Simulation summary

Crystal & Symmetry & System & Theory & Remark & Result & expt. \\
\hline
CaZn₄Cu & Cmmm & +0.75% biaxial strain in the (001) plane & DFT (PBEsol) & - & density of states within about 0.2 eV of the Fermi energy 0.431 states/eV per atom; half-trace of the in-plane stress tensor (compression negative) 1.119 GPa & - \\
Ni₃Fe & P-6m2 & - & DFT (PBE) & - & density of states within about 0.2 eV of the Fermi energy 1.195 states/eV per atom; average electron speed at the Fermi level 2.497 10⁵ m/s; near-E_F spin polarization -69.56 %; maximum site-projected spin moment 2.484 μ_B; free-carrier plasma energy averaged over all directions 5.592 eV; Drude ħω_p (ab-plane component) 5.967 eV & Ni3Fe (phase not stated): ordered moment = 2.97 μB (for Fe, ordered alloy, order about 0.9 assumed, neutron diffraction) \\
MnRuAs & P-62m & at 6 GPa & DFT (PBEsol) & - & density of states within about 0.2 eV of the Fermi energy 0.561 states/eV per atom; near-E_F spin polarization -24.13 %; maximum site-projected spin moment 3.457 μ_B & - \\
Nb₃Hf₂C₂N₃ & Imm2 & - & LAK & - & density of states within about 0.2 eV of the Fermi energy 0.397 states/eV per atom & - \\
L11 PdPt & - & +4.5% shear strain between [11-20] and [0001] & DFT (LDA) & - & density of states within about 0.2 eV of the Fermi energy 1.760 states/eV per atom; average electron speed at the Fermi level 3.620 10⁵ m/s; energy relative to the unstrained structure 5.128 meV per atom; σ_shear 2.583 GPa & - \\
NbTaSi₂ & P4/mmm & - & SCAN & - & density of states within about 0.2 eV of the Fermi energy 0.602 states/eV per atom; average electron speed at the Fermi level 6.096 10⁵ m/s & - \\
Mn₄GaAlC₂ & P-6m2 & - & DFT (PBEsol) & - & density of states within about 0.2 eV of the Fermi energy 0.621 states/eV per atom; near-E_F spin polarization -19.74 %; maximum site-projected spin moment 1.680 μ_B & - \\
CoNiGe₄ & R-3m & - & DFT (PBE) & - & density of states within about 0.2 eV of the Fermi energy 0.323 states/eV per atom & - \\
Th₂PtAu₃ & P-6m2 & on the lattice of Th2CoAu3 & DFT (r2SCAN) & - & density of states within about 0.2 eV of the Fermi energy 0.705 states/eV per atom & - \\
hcp Re & P63/mmc & +0.75% biaxial strain in the (0001) plane & DFT (PBEsol) & - & density of states within about 0.2 eV of the Fermi energy 0.821 states/eV per atom; energy relative to the unstrained structure 4.085 meV per atom; half-trace of the in-plane stress tensor (compression negative) 5.484 GPa & - \\
CaGa₂Al₂ & C2/m & on the lattice of SrGa2Al2 & DFT (PBE) & doubtful & density of states within about 0.2 eV of the Fermi energy 0.257 states/eV per atom & - \\
HgSiN2 & P3m1 & at 7.5 GPa & AM05 & doubtful & density of states within about 0.2 eV of the Fermi energy 0.078 states/eV per atom & - \\
fcc Au & - & - & DFT (PBEsol) & - & density of states within about 0.2 eV of the Fermi energy 0.285 states/eV per atom; average electron speed at the Fermi level 13.35 10⁵ m/s; free-carrier plasma energy averaged over all directions 8.891 eV; (ρλ)_avg over directions 8.438 10⁻¹⁶ Ω m² & plasma energy = 8.83 eV (optical constants) \\
Ca₂HgSb & Fm-3m & +3% biaxial strain in the (111) plane, other dimensions held & DFT (PBE) & - & density of states within about 0.2 eV of the Fermi energy 0.785 states/eV per atom; average electron speed at the Fermi level 5.500 10⁵ m/s & - \\
Pt₃PdFe₃ & R3 & - & DFT (r2SCAN) & - & density of states within about 0.2 eV of the Fermi energy 0.666 states/eV per atom; near-E_F spin polarization -60.09 %; maximum site-projected spin moment 3.200 μ_B & - \\
Pb₂FeNbO₆ & P4/mmm & +1% biaxial strain in the (100) plane & DFT (PBE) & - & density of states within about 0.2 eV of the Fermi energy 0.259 states/eV per atom; near-E_F spin polarization -51.66 %; maximum site-projected spin moment 3.523 μ_B; energy relative to the unstrained structure 1.784 meV per atom; half-trace of the in-plane stress tensor (compression negative) 2.445 GPa & unstrained PbFe0.5Nb0.5O3 (alloy, rhombohedral perovskite, R3): ordered moment = 2.55 μB (polycrystal, for Fe, 4.2 K, neutron diffraction) \\
Ta₂NbC₃ & I4/mmm & +1.5% shear strain between [100] and [001] & DFT (PBE) & - & density of states within about 0.2 eV of the Fermi energy 0.286 states/eV per atom; energy relative to the unstrained structure 1.417 meV per atom; σ_shear 2.686 GPa & - \\
OsIrSe₄ & P2/m & at 1 GPa & rVV10 & - & density of states within about 0.2 eV of the Fermi energy 0.978 states/eV per atom & - \\
HfFeGe & P-62m & - & DFT (PBE) & - & density of states within about 0.2 eV of the Fermi energy 0.656 states/eV per atom; near-E_F spin polarization 40.57 %; maximum site-projected spin moment 1.037 μ_B & - \\
Sn2CSi5 & P-42m & - & DFT (PBEsol) & - & density of states within about 0.2 eV of the Fermi energy 0.326 states/eV per atom & - \\
MoB4 & Immm & -1% biaxial strain in the (001) plane & DFT (PBEsol) & - & density of states within about 0.2 eV of the Fermi energy 0.076 states/eV per atom; energy relative to the unstrained structure 3.719 meV per atom; half-trace of the in-plane stress tensor (compression negative) -7.087 GPa & - \\
RbSr3AsSe2 & P4/mmm & -1% biaxial strain in the (001) plane & DFT (PBEsol) & - & density of states within about 0.2 eV of the Fermi energy 0.243 states/eV per atom; energy relative to the unstrained structure 2.161 meV per atom; half-trace of the in-plane stress tensor (compression negative) -0.796 GPa & - \\
Ta₃Ni₂Al₄ & C222 & - & rev-vdW-DF2 & - & density of states within about 0.2 eV of the Fermi energy 0.807 states/eV per atom & - \\
Cr₃AlB₄ & Pmmm & - & DFT (r2SCAN) & - & density of states within about 0.2 eV of the Fermi energy 0.407 states/eV per atom & - \\
As & Im-3m & - & DFT (LDA) & - & density of states within about 0.2 eV of the Fermi energy 0.542 states/eV per atom; average electron speed at the Fermi level 14.42 10⁵ m/s; Hill shear modulus 33.05 GPa; Hill-averaged Young's modulus 89.13 GPa; single-crystal elastic constant C11 136.0 GPa; single-crystal elastic constant C12 78.95 GPa & As (R-3m): Young's modulus = 75.8 GPa \\
Ru5Pt & P-6m2 & - & DFT (PBE) & - & density of states within about 0.2 eV of the Fermi energy 0.899 states/eV per atom & - \\
SmZnSi & P4/nmm & -3% uniaxial strain along [100] & DFT (PBE) & - & density of states within about 0.2 eV of the Fermi energy 2.447 states/eV per atom; near-E_F spin polarization 95.65 %; maximum site-projected spin moment 5.489 μ_B; energy relative to the unstrained structure 5.436 meV per atom; axial stress under uniaxial loading (tensile positive) -2.785 GPa & - \\
Ge₂InSbTe₅ & P3m1 & -3% uniaxial strain along [1-100] & rev-vdW-DF2 & doubtful & density of states within about 0.2 eV of the Fermi energy 0.270 states/eV per atom & - \\
CoPtNi2 & C2/m & - & DFT (PBEsol) & - & density of states within about 0.2 eV of the Fermi energy 1.234 states/eV per atom; average electron speed at the Fermi level 2.610 10⁵ m/s; near-E_F spin polarization -69.88 %; maximum site-projected spin moment 1.723 μ_B & - \\
TaMoN₂ & P-3m1 & - & DFT (PBE) & - & density of states within about 0.2 eV of the Fermi energy 0.393 states/eV per atom & - \\
Ag₃CuNi₂Sn₂ & Pm & +1% uniaxial strain along [001] & DFT (LDA) & doubtful: the average over energy may be far from the value at the Fermi level itself, and can even change the other way & density of states within about 0.2 eV of the Fermi energy 0.454 states/eV per atom & - \\
AgAl₃ & C2/m & - & DFT (PBE) & - & density of states within about 0.2 eV of the Fermi energy 0.350 states/eV per atom & - \\